When PtSb2(PO4)2(P2O7)2 (space group R-3) is calculated with r2SCAN+rVV10, the E_f is -1.94 eV per atom.
When a (0001) slab of CsB₃C₂N₂ (space group P-6, #174) is calculated with DFT (r2SCAN), the work function Φ is 1.84 eV.